## AlCu in P6/mmm, -2.4% uniaxial strain along [1-100]
AM05 results
density of states within about 0.2 eV of the Fermi level: 0.301 states/eV per atom
energy relative to the unstrained cell: 3.415 meV/atom
uniaxial stress, positive in tension: -3.264 GPa

## GdNi2 in Fd-3m
r²SCAN results
density of states within about 0.2 eV of the Fermi level: 0.463 states/eV per atom
largest spin moment on one atom: 7.089 μB

## Ta2GaC MAX phase in P63/mmc
r2SCAN+SOC results
density of states within about 0.2 eV of the Fermi level: 0.383 states/eV per atom

## ScNiCu in Cmcm, #63
r²SCAN results
density of states within about 0.2 eV of the Fermi level: 0.663 states/eV per atom
Drude plasma energy (mean over directions): 4.291 eV
resistivity times mean free path, ρλ (mean over directions): 10.97 10⁻¹⁶ Ω m²

## Pd3Cu2Ge in Cmmm, #65, -1% [010] uniaxial strain
r²SCAN results
density of states within about 0.2 eV of the Fermi level: 0.252 states/eV per atom
energy relative to the unstrained cell: 0.456 meV/atom
uniaxial stress, positive in tension: -1.102 GPa

## Ta2SiC in P63/mmc, #194
revTPSS results
density of states within about 0.2 eV of the Fermi level: 0.324 states/eV per atom

## ScZrMn4 in F-43m, #216
DFT-LDA results
density of states within about 0.2 eV of the Fermi level: 1.398 states/eV per atom
spin polarisation near the Fermi level: 27.66 %
largest spin moment on one atom: 0.381 μB

## Au4AgIn in C2/m, #12
optB86b-vdW results
density of states within about 0.2 eV of the Fermi level: 0.314 states/eV per atom